| Crystal | Symmetry | System | Theory | Result |
|---|---|---|---|---|
| RuPt8 | P-31m | - | r2SCAN | largest atomic magnetic moment 1.94 μB; net magnetization 0.41 T; Fermi-level spin polarization magnitude 3 %; energy of the lowest non-ferromagnetic order relative to the ferromagnetic state 6 meV per magnetic atom |
| Y2Cu8InSn (101) surface | P-4m2, no. 115 | - | r2SCAN | surface energy 1.3 J/m^2 |
| CdZnS2 | Pmc21, no. 26 | - | the study of doping limits (r²SCAN+rVV10, against HSE06's band edges) | p-type Fermi level limit above E_v -0.30 eV; depth of the n-type pinning level below the bottom of the conduction band -0.28 eV; max(n-type doping limit below CBM, p-type doping limit above VBM) -0.28 eV |
| Pb2(PO4)I | P21/c, no. 14 | - | r2SCAN | volume per atom 20 Å³ per atom |
| LiCrTiO4 | P4122, no. 91 | - | r²SCAN+U | volume per atom 10 Å³ per atom |
| Tl2Mg2S3 | R-3m | - | PBEsol | volume per atom 23 Å³ per atom |
| B2 ZrCo | - | elements: metals | r2SCAN | ΔE for the lowest-energy site swap of two unlike atoms 3.12 eV |
| La5Y3O12 | Pm | - | HSE06 | enthalpy of formation -3.6 eV atom⁻¹ |